{"formula": "the gas-phase reaction Hf(NMe2)4(PMe3) → Hf(NMe2)4 + PMe3", "xc": "PBE0-D3(BJ)", "Hf-P bond length to the leaving ligand in the reactant [Å]": 2.914, "total Wiberg-Mayer bond order to the leaving ligand": 0.29, "relaxed force constant of the bond that breaks [N/m]": 44, "net charge on the dissociating ligand in the undissociated reactant from Bader analysis [e]": 0.06, "electronic bond dissociation energy without fragment relaxation [kJ mol⁻¹]": 91}